{"formula": "diamond-cubic germanium", "case": "substitutional mercury (HgGe), N↑ − N↓ equivalent to 1 μB at q = -1 and 0 μB at q = -2", "xc": "HSE06", "remark": "the carrier changes its orbital on the way; from an extrapolated curve; such barriers missed their lab check, and real ones can be far lower", "classical capture barrier from the configuration-coordinate curves (hole capture at charge -2) [eV]": 0.51}
{"formula": "decomposition of surface-bound cyclo[CH(SiCl3)CHCHCHCH] to surface cyclopentadienyl and surface SiCl3 on CoSi2(110) terminated by both Co and Si", "xc": "optB88-vdW//rev-vdW-DF2", "remark": "the same calculation in rev-vdW-DF2 missed its lab check", "activation barrier from the adsorbed reactant [eV]": 1.59, "energy of the transition state relative to the gas-phase reactant [eV]": 0.03}
{"formula": "aqueous [SnF4]²⁻", "case": "seesaw, singlet", "xc": "B3LYP-D4/C-PCM with no outer waters", "zero-point energy [kJ/mol]": 12.1, "coordination number of Sn": 4}
{"formula": "single Cu atom on freestanding pristine monolayer 1H-MoS2", "xc": "RPBE on r2SCAN+rVV10 geometries", "remark": "not checked against measurements", "barrier to pass through the sheet from where it lands [eV]": 4.48}
{"formula": "ZB indium phosphide", "case": "gallium dopant on a phosphorus site (GaP), N↑ − N↓ equivalent to 3 μB at q = +1 and 2 μB at q = 0", "xc": "HSE06", "remark": "the same atoms are lower as another defect; the spin is unsure", "mass-weighted displacement ΔQ between the charge states (+1/0) [amu^½ Å]": 3.28, "largest displacement of an atom between the charge states (+1/0) [Å]": 0.13}
{"formula": "the B20 CoSi(001) / 28.6 O atoms per nm² / B20 CoSi(001) junction", "case": "listed from the bottom up, close-packed rows parallel", "xc": "RPBE", "remark": "the same calculation in r2SCAN missed its lab check; an idealized interface; the parted faces rebuild; a lower structure may exist", "work of separation (at the weakest cut) [J/m²]": 0.42}
{"formula": "H3O⁺-assisted cleavage of the Si–O bond by H3PO4 in water for the SiF3-OSi(OH)3 cluster model of SiO2", "case": "associative route in 1 M pre-associated etchant with 3 extra explicit solvent waters, an alternative to the lowest-lying route located", "xc": "r2SCAN-D4/SMD//B3LYP-D4", "remark": "this method missed its lab check", "Gibbs energy barrier at 25 °C (largest rise from the reactants or any minimum reached first) [kJ/mol]": 44.8}
{"formula": "gaseous Ru(dmae)⁻", "case": "quintet, anion of: (2-dimethylaminoethoxo)ruthenium", "xc": "PBE0-D3(BJ)//ωB97X-D3(BJ)", "electronic energy of the triplet relative to the quintet [eV]": 0.36}
{"formula": "the reaction Ni(CH3N(CH3)CH2CHN(CH3)CH3)Cl2* → NiCl2* + CH3N(CH3)CH2CHN(CH3)CH3* on Al/Ni-terminated NiAl(110)", "xc": "RPBE//rev-vdW-DF2", "remark": "the barrier may be far too high, as the path may not begin at the reactant's lowest pose", "activation barrier from the adsorbed reactant [eV]": 0.82}
{"formula": "β-Si3N4(0001) surface with OH and NH densities of 6.0 and 6.0 nm⁻², respectively", "case": "reaction O-H* + Hf(OtBu)4 → O-Hf(OtBu)3* + tBuOH (Hf(OtBu)4 = tetrakis(tert-butoxo)hafnium), 1.50 nm² surface unit cell, gas-phase pressure of 10 Pa", "xc": "transition-state theory on HSE06-D3(BJ)//r2SCAN+rVV10", "remark": "r2SCAN+rVV10 missed its lab check on sticking probabilities; the slab has a lower form", "log10 of the net rate per site in s⁻¹, ignoring competing reactions (150 °C)": 1.0, "log10 of the net rate per site in s⁻¹, ignoring competing reactions (250 °C)": -0.5, "log10 of the net rate per site in s⁻¹, ignoring competing reactions (350 °C)": -1.5, "log10 of the net rate per site in s⁻¹, ignoring competing reactions (450 °C)": -2.2}
{"formula": "amorphous SiO2 with 4.1 OH/nm²", "case": "band of the symmetric C-H stretch of CH3 bonded to C (3 modes per cell) at the reacting site before the step O-H* + O-Hf(NEtMe)3* → (O)2Hf(NEtMe)2* + HNEtMe (earlier: Hf(NEtMe)4 binds at O-H and loses NEtMe as HNEtMe), 1.5 nm² per periodic cell", "xc": "PBEsol", "remark": "such values missed their lab check in r2SCAN+rVV10; one small patch, and a learned potential made the glass", "harmonic wavenumber (intensity-weighted mean) [cm-1]": 2935}
{"formula": "4H-silicon carbide", "case": "carbon vacancy complexed with hydrogen in an interstitial position (V_C–H_i), 4H polytype, charge +3, on the C site with 4 Si at 1.89 Å, atom: Si with 3 C at 1.82 Å, 2.2 Å from the defect", "xc": "HSE06 ΔSCF on r2SCAN geometries", "remark": "such values missed their lab check; the frozen core may make Si's shifts 10 to 20% too large", "core-level Si 2p binding-energy shift (relative to the same site in the perfect crystal) [eV]": 1.86, "core-level Si 2p binding-energy shift (relative to the mean over Si's sites in the perfect crystal) [eV]": 1.88}
{"formula": "F⁻ formation from gaseous TeO2F2 by electron-induced ion-pair dissociation, leaving a rearranged TeO2F⁺ fragment", "xc": "CCSD(T)//ωB97X-D3(BJ)", "remark": "not checked against measurements", "thermochemical threshold energy at 0 K [eV]": 10.25}
{"formula": "polar o-ZrO2 with 3.12% of the cations replaced by Mg and 1.56% of the O sites left vacant as compensation", "case": "(111) film, -2% biaxial strain, one Zr31MgO63 SQS, lowest-barrier unconstrained switching path found, 32 f.u.", "xc": "r2SCAN+rVV10", "remark": "not checked against measurements; its saddle is one of uniform reversal", "switching barrier [meV per formula unit]": 19.6}
{"formula": "c-boron nitride", "case": "hydrogen interstitial migration, path: the lowest for long-range travel, charge -1", "xc": "HSE06", "remark": "not checked against measurements", "migration barrier [eV]": 1.42, "migration volume (positive if pressure raises the barrier) [Å³]": 2.0, "slope of the migration barrier with tensile biaxial strain in the (001) plane (minimum over orientations) [meV/%]": -115, "slope of the migration barrier with tensile biaxial strain in the (001) plane (maximum over orientations) [meV/%]": -4, "slope of the migration barrier with tensile strain under uniaxial stress along [110] (minimum over orientations) [meV/%]": -209, "slope of the migration barrier with tensile strain under uniaxial stress along [110] (maximum over orientations) [meV/%]": 93}
{"formula": "isolated Br⁰–Xe⁰ atom pair", "case": "lowest potential curve found, separated-atom asymptote set to zero", "xc": "scalar-relativistic ωB97M-V", "remark": "not checked against measurements", "interaction energy (0.3 Å apart) [eV]": 11009.2, "interaction energy (0.35 Å apart) [eV]": 7517.3, "interaction energy (0.4 Å apart) [eV]": 5208.1, "interaction energy (0.45 Å apart) [eV]": 3686.9, "interaction energy (0.5 Å apart) [eV]": 2704.8, "interaction energy (0.6 Å apart) [eV]": 1566.3}
{"formula": "low-density amorphous structure of InGaZnO4 at 5.24 grams per cubic centimetre", "case": "O atom (bonded to 2 In and 1 Ga; 3.81 Å from the defect) at an O vacancy holding one H (charge -1; as H on metal; the missing O was bonded to 1 In, 1 Ga and 1 Zn; nearest metals In at 1.5 Å, Ga at 1.7 Å, Zn at 1.9 Å, Zn at 3.4 Å and Zn at 3.4 Å)", "xc": "r²SCAN", "remark": "such values missed their lab check; a learned potential made the glass; metals trap two of the electrons, and in HSE06 such forms are almost never as stable as charge +1", "quadrupole coupling C_Q of ¹⁷O [MHz]": 5.37, "field-gradient asymmetry η": 0.66}
{"formula": "2H-tungsten diselenide", "case": "phosphorus dopant on a selenium site complexed with a selenium vacancy (PSe–VSe), 2H polytype, at the measured lattice, charge 0, C3v symmetry, local vibrational mode: the 2nd highest of 2, 2-fold degenerate", "xc": "RPBE", "harmonic wavenumber [cm-1]": 366}
{"formula": "[Ru(NO3)3(H2O)3] species in an aqueous medium", "case": "octahedral, doublet, ligand bound by 3 O; ligand, in any protonation state: nitrate", "xc": "B3LYP-D4/C-PCM with no outer waters", "highest harmonic wavenumber [cm-1]": 3778}
{"formula": "HCl-adsorbed GaN(10-10) (surface density 9.1 HCl nm⁻², no preadsorbed species)", "case": "removal of one surface atom as NH3(g), 0.99 nm² slab cell", "xc": "r2SCAN+rVV10", "remark": "not checked against measurements; a rebuilt layer, which a real surface needn't reach; an upper bound", "removal energy (at the easiest site found, with any ligands taken from the surface) [eV]": 0.89}
{"formula": "Ca + Ca system (two neutral atoms in free space)", "case": "lowest-lying electronic state obtained", "xc": "scalar-relativistic r2SCAN", "highest occupied orbital energy (3 Å apart) [eV]": -3.01, "highest occupied orbital energy (3.25 Å apart) [eV]": -2.75, "highest occupied orbital energy (3.5 Å apart) [eV]": -3.15, "highest occupied orbital energy (3.75 Å apart) [eV]": -3.22}
{"formula": "the gas-phase reaction S(OEt)2 → S(OEt) + OEt", "xc": "a collision-limit estimate on ωB97M(2)//PBE0-D3(BJ)", "remark": "not checked against measurements", "log10 of an upper bound on the high-pressure rate constant in s⁻¹ (200 °C)": -9.5, "log10 of an upper bound on the high-pressure rate constant in s⁻¹ (300 °C)": -4.2, "log10 of an upper bound on the high-pressure rate constant in s⁻¹ (400 °C)": -0.6}
{"formula": "SiO2 on Si0.75Ge0.25(001) strained to Si", "case": "Ge atom (bonded to 3 Si at 2.38 to 2.39 Å and 1 Ge at 2.43 Å; 7.7 Å into the Si0.75Ge0.25 from the interface) in a stack", "xc": "PBEsol ΔSCF on HSE06 geometries", "remark": "atoms' shifts narrowly missed their lab check; one small model of the interface; the alloy is an ordered stand-in", "core-level Ge 2p binding-energy shift (relative to the mean line inside the Si0.75Ge0.25) [eV]": 0.00, "initial-state part of the Ge 2p shift (relative to the mean line inside the Si0.75Ge0.25) [eV]": 0.00, "final-state (screening) part of the Ge 2p shift (relative to the mean line inside the Si0.75Ge0.25) [eV]": 0.00}
{"formula": "amorphous In-Ga-Zn-O (In:Ga:Zn = 1:1:2)", "case": "Zn atom (bonded to 4 O; 3.85 Å from the defect) at interstitial H (charge -1; as H on metal; nearest metals Zn at 1.7 Å, Zn at 1.9 Å, In at 2.2 Å, Zn at 2.7 Å and Ga at 3.5 Å)", "xc": "LAK on r2SCAN geometries", "remark": "such values missed their lab check; a learned potential made the glass; usually not the lowest form at this charge; the sign means little, as η is near 1", "quadrupole coupling C_Q of ⁶⁷Zn [MHz]": 29.4}
{"formula": "cubic iridium", "sg": "Fm-3m, No. 225", "case": "B interstitial at the 60° 1/2⟨110⟩ dislocation, slip vector 1/2⟨110⟩ on (111), line sense along ⟨110⟩, one defect per 8.1 Å of dislocation length", "xc": "PBEsol", "distance from B to its nearest atom (at the core) [Å]": 2.06, "Löwdin charge of B (at the core) [e]": -0.84, "distance of its best site from the core's centre [Å]": 3.3, "excess Voronoi volume of its best site in the clean core [%]": 5.5}
{"formula": "amorphous HfO2 with 6.7 OH/nm²", "case": "reaction O-[C3H9Si]* + Hf(NMe2)4 → O-Hf(NMe2)3* + [C3H9Si]NMe2 (Hf(NMe2)4 = tetrakis(dimethylamido)hafnium) at a full inhibitor layer of chlorotrimethylsilane (bound by SiMe3Cl + H* → SiC3H9* + HCl; 2.5 per nm²), less one molecule per cell,, in-plane cell area 1.19 nm²", "xc": "optB88-vdW//r2SCAN+rVV10", "remark": "not checked against measurements; one patch of a glass that a learned potential made; other bonds change too", "reaction energy (from the separated reactants to the adsorbed products) [eV]": -1.58, "reaction energy (from the separated reactants to the separated products) [eV]": -0.66}
{"formula": "interstitial N2 in a-InGaZnO with In:Ga:Zn = 10:1:1", "case": "at a site beside a void where it rests at charge 0 as an N2 molecule, with N bonded to Zn at 2.47 Å, and N bonded to In at 2.63 Å, Fermi level at the conduction band minimum, against N2 gas", "xc": "HSE06 (relaxed in HSE06)", "remark": "a learned potential made the glass; not checked against measurements; without dispersion; one site in one model", "formation energy (charge 0) [eV]": 1.20}
{"formula": "cubic silicon", "sg": "Fd-3m, No. 227", "case": "cleavage fracture along a (111) sheet of He_i defects, 1 He per 4 primitive in-plane unit cells (planar density 1.95 × 10¹⁴ cm⁻²), electrically neutral cell, fracture plane between layers initially 2.36 Å apart", "xc": "r2SCAN+rVV10 on r2SCAN geometries", "remark": "not checked against measurements; may depend on the slab's thickness; less certain, as the guest may lift the face's reconstruction", "change in the relaxed work of separation per He atom (its segregation energy from the crystal to the new surface, negative if it embrittles) [eV]": -1.12, "relative change in the relaxed work of separation (from the pure crystal's) [%]": -10.6, "relaxed work of separation (both faces together) [J/m²]": 2.95}
{"formula": "alpha-AlF3 (01-12) slab with one surplus AlF3 formula unit on the surface", "case": "added Al atom (originally bonded to 5 F) carrying 3 NMe2 (the surface has 3 F fewer), 1.92 nm² slab cell", "xc": "r2SCAN+rVV10", "Bader charge of the Al atom [e]": 2.55, "total Bader charge of the ligands [e]": -2.35, "outward displacement of the Al atom [Å]": 0.16, "length of the Al atom's shortest bond to the surface [Å]": 1.88, "number of the Al atom's remaining bonds to the surface": 2}
{"formula": "gaseous ReBr3", "case": "name: rhenium tribromide", "xc": "ωB97X-D3(BJ)", "harmonic wavenumber (mode 1 of 6 in ascending order) [cm-1]": 20, "harmonic wavenumber (mode 2 of 6 in ascending order) [cm-1]": 58, "harmonic wavenumber (mode 3 of 6 in ascending order) [cm-1]": 83, "harmonic wavenumber (mode 4 of 6 in ascending order) [cm-1]": 248, "harmonic wavenumber (mode 5 of 6 in ascending order) [cm-1]": 289, "harmonic wavenumber (mode 6 of 6 in ascending order) [cm-1]": 302}
{"formula": "clean Cu(111) surface", "case": "surface Cu atom (bonded to 9 Cu, and to I of the adsorbate; level with the adsorbate-free surface's top heavy atom; one of 2 alike) beside intact adsorbed EtI, adsorption density 1.14 nm⁻²", "xc": "r2SCAN+rVV10", "shortest bond length Cu-Cu [Å]": 2.51, "longest bond length Cu-Cu [Å]": 2.57, "bond length Cu-I (to the adsorbate) [Å]": 2.76}
{"formula": "WO2I* dissociation to WOI* + O* at the (110) surface of tungsten", "xc": "rev-vdW-DF2", "remark": "the saddle has no imaginary mode on a rigid slab", "W-O distance in the transition state (breaking bond) [Å]": 2.19, "net Bader charge on the adsorbate in the transition state [e]": -1.63, "zero-point correction to the forward barrier [eV]": -0.01}